r2SCAN+rVV10 gives polar o-HfO2 with 12.5% of the cations replaced by La, placed by filling adjacent cation planes normal to its b axis in turn, and 3.12% of the O sites vacant for compensation (stress-free Hf28La4O62 supercell, uniform polarization switching with interchange of the polar and nonpolar layers) an average displacement of the anions with respect to the cations of 0.464 Å and a path-averaged effective charge of an anion of -1.94 e.
r2SCAN+rVV10 predicts that polar orthorhombic (Pca21) Hf0.5Zr0.5O2 with Ga on 12.5% of the cation sites and compensating vacancies on 3.12% of the O sites ((001) film at +2% biaxial strain, one quasi-random Hf14Zr14Ga4O62 cell, uniform polarization reversal with oxygen crossing the cation planes, through Pbcm) (remark: the polar phase is strongly distorted; includes an atom's hop to another site) has an average displacement of the anions with respect to the cations of 0.853 Å and a path-averaged effective charge of an anion of -2.05 e.
r2SCAN+rVV10 predicts that polar orthorhombic (Pca21) ZrO2 with Al on 3.12% of the cation sites and Cl on 1.56% of the anion sites (stress-free, one quasi-random Zr31AlO63Cl cell, uniform polarization reversal with oxygen crossing the cation planes, through Pbcm) has an average displacement of the anions with respect to the cations of 0.746 Å and a path-averaged effective charge of an anion of -1.99 e.
r2SCAN+rVV10 gives Nd-doped polar orthorhombic HfO2 (Pca2₁) with Nd on 6.25% of cation sites and charge-compensating vacancies on 1.56% of O sites ((111) film, -2% biaxial strain, Hf30Nd2O63 SQS cell, homogeneous polarization switching via Pbcm with O crossing the cation planes) an average displacement of the anions with respect to the cations of 0.672 Å and a path-averaged effective charge of an anion of -2.04 e.
r2SCAN+rVV10 gives Be-doped polar orthorhombic ZrO2 (Pca2₁) with Be on 3.12% of cation sites and charge-compensating vacancies on 1.56% of O sites ((001) film, -2% biaxial strain, Zr31BeO63 SQS cell, homogeneous polarization switching with polar and spacer layers interchanged) an average displacement of the anions with respect to the cations of 0.523 Å and a path-averaged effective charge of an anion of -2.09 e.
r2SCAN+rVV10 predicts that polar orthorhombic (Pca21) ZrO2 with La on 12.5% of the cation sites and W on 6.25% of the cation sites (stress-free, one quasi-random Zr26La4W2O64 cell, uniform polarization reversal with oxygen crossing the cation planes, through Pbcm) has an average displacement of the anions with respect to the cations of 0.808 Å and a path-averaged effective charge of an anion of -2.02 e.